Calculations on an unsupported (001) nanosheet comprising 8 cationic layers of t-Hf0.5Zr0.5O2 (P42/nmc) (indexed using lattice parameters 3.6, 3.6 and 5.2 Å, Hf planes alternating with Zr planes, 2 exchange(s) of type O → 2 F per 26 Å² on each of the two surfaces) with r2SCAN+rVV10 (remark: not checked against measurements; it may have no barrier to the lower form; only metastable) yield a mean d(F–cation) of interior F with 3 cation neighbours of 2.25 angstrom and a mean Bader charge of F bound to 3 cations inside the film of -0.80 e. Calculations on one adsorbed Fe atom on the bare (10-10) surface of AlN with r2SCAN+rVV10 (remark: this method missed its lab check on metal adatoms) yield an Eb of the adatom relative to the free atom (negative = bound) of -2.726 eV. With optB86b-vdW on r2SCAN geometries, we obtain for Ni_C in hafnium carbide (Fm-3m) (remark: not checked against measurements) a dissolution energy of Ni with bulk Ni and diamond as reference states of 3.31 eV. Calculations on the gas-phase reaction [V(iPr)4]2 → 2 V(iPr)4 with ωB97M-V//PBE0-D3(BJ) (remark: not checked against measurements; spin-contaminated; a ground state's spin is unsure; the dimer is a loose pair) yield a Gibbs free energy of reaction at 298 K and 1 bar of -34 kJ/mol.